Crystal, Space group, Method, Result
zinc blende magnesium selenide, -, "PBEsol, with HSE06's band energies", "momentum scattering time of holes 13 fs; μp along the axis of maximum hole mobility, from full matrix elements 17 cm²/Vs; abs(S) at nh = 10¹⁸ cm⁻³ (same model) 540 μV K⁻¹; m*_DOS,h (HSE06 bands) 2.15 m0; weighted electron mobility μ(m*_DOS/me)^(3/2) 30 cm²/Vs; p-type weighted mobility μp(md*/m0)^(3/2) 54 cm²/Vs"
monoclinic Sb₄Te₃Se₃, "P2₁/m, monoclinic", "PBEsol, with HSE06's band energies", "momentum scattering time of holes 19 fs; μp along the axis of maximum hole mobility, from full matrix elements 100 cm²/Vs; abs(S) at nh = 10¹⁸ cm⁻³ (same model) 460 μV K⁻¹; m*_DOS,h (HSE06 bands) 1.03 m0; p-type weighted mobility μp(md*/m0)^(3/2) 72 cm²/Vs"
tetragonal BaAg₂O₂, "I4₁/amd, tetragonal", "PBEsol, with HSE06's band energies", "momentum scattering time of holes 7 fs; mobility of holes in the c direction for tetragonal, trigonal or hexagonal symmetry 9 cm²/Vs; μp along the axis of maximum hole mobility, from full matrix elements 9 cm²/Vs; abs(S) at nh = 10¹⁸ cm⁻³ (same model) 530 μV K⁻¹; m*_DOS,h (HSE06 bands) 1.35 m0; basal-plane electron mobility (tetragonal, trigonal or hexagonal crystal) 8 cm²/Vs"
Cd2SeS, P3m1, "PBEsol, with HSE06's band energies", "momentum scattering time of holes 20 fs; mobility of holes in the c direction for tetragonal, trigonal or hexagonal symmetry 18 cm²/Vs; μp along the axis of maximum hole mobility, from full matrix elements 67 cm²/Vs; abs(S) at nh = 10¹⁸ cm⁻³ (same model) 420 μV K⁻¹; m*_DOS,h (HSE06 bands) 0.72 m0; basal-plane electron mobility (tetragonal, trigonal or hexagonal crystal) 610 cm²/Vs"
chalcopyrite NaPN₂, "I4̄2d, tetragonal", "PBEsol, with HSE06's band energies", "momentum scattering time of holes 6 fs; mobility of holes in the c direction for tetragonal, trigonal or hexagonal symmetry 6 cm²/Vs; μp along the axis of maximum hole mobility, from full matrix elements 6 cm²/Vs; abs(S) at nh = 10¹⁸ cm⁻³ (same model) 720 μV K⁻¹; m*_DOS,h (HSE06 bands) 7.26 m0; basal-plane electron mobility (tetragonal, trigonal or hexagonal crystal) 46 cm²/Vs"
monoclinic BaCaBr₄, "P2/c, monoclinic", "PBEsol, with HSE06's band energies", "momentum scattering time of holes 2 fs; μp along the axis of maximum hole mobility, from full matrix elements 2 cm²/Vs; abs(S) at nh = 10¹⁸ cm⁻³ (same model) 610 μV K⁻¹; m*_DOS,h (HSE06 bands) 3.54 m0; weighted electron mobility μ(m*_DOS/me)^(3/2) 8 cm²/Vs; p-type weighted mobility μp(md*/m0)^(3/2) 8 cm²/Vs"
orthorhombic Cs₂Ag₂HfS₄, "C222, orthorhombic", "PBEsol, with HSE06's band energies", "momentum scattering time of holes 4 fs; μp along the axis of maximum hole mobility, from full matrix elements 12 cm²/Vs; abs(S) at nh = 10¹⁸ cm⁻³ (same model) 570 μV K⁻¹; m*_DOS,h (HSE06 bands) 2.30 m0; weighted electron mobility μ(m*_DOS/me)^(3/2) 22 cm²/Vs; p-type weighted mobility μp(md*/m0)^(3/2) 28 cm²/Vs"
cubic Cd₄OS₃, "P4̄3m, cubic", "PBEsol, with HSE06's band energies", "momentum scattering time of holes 16 fs; μp along the axis of maximum hole mobility, from full matrix elements 24 cm²/Vs; abs(S) at nh = 10¹⁸ cm⁻³ (same model) 570 μV K⁻¹; m*_DOS,h (HSE06 bands) 2.14 m0; weighted electron mobility μ(m*_DOS/me)^(3/2) 42 cm²/Vs; p-type weighted mobility μp(md*/m0)^(3/2) 74 cm²/Vs"
hexagonal zirconium dichloride, "P6₃/mmc, hexagonal", "PBEsol, with HSE06's band energies", "momentum scattering time of holes 180 fs; mobility of holes in the c direction for tetragonal, trigonal or hexagonal symmetry 56 cm²/Vs; μp along the axis of maximum hole mobility, from full matrix elements 700 cm²/Vs; abs(S) at nh = 10¹⁸ cm⁻³ (same model) 490 μV K⁻¹; m*_DOS,h (HSE06 bands) 1.50 m0; basal-plane electron mobility (tetragonal, trigonal or hexagonal crystal) 89 cm²/Vs"